Calculated properties

Q: What does r²SCAN with HSE06 band edges give for Cl(O) in brannerite-type MgV2O6 [C2/m] (site 4i at 0.35 0 0.89)?
A: The number of singly occupied orbitals in the +1 charge state is 0.00 and the number of singly occupied orbitals in the 0 charge state is 1.

Q: What does hybrid DFT (HSE06) give for Co on Mg's site in Mg2SeS [R-3m]?
A: The (0/−1) acceptor level above the valence band is 2.03 eV and the (0/−1) acceptor level below the conduction band is 0.87 eV.